Computed values

Calculations on B$_{6}$Nb$_{5}$(010) (Cmmm) (terminated by Nb over B and B) with r²SCAN yield a surface energy γ̄ (mean of top and bottom surfaces) of 3.37 J m-2 and an isotropic part of the mean tensile surface stress of 5.5 N/m.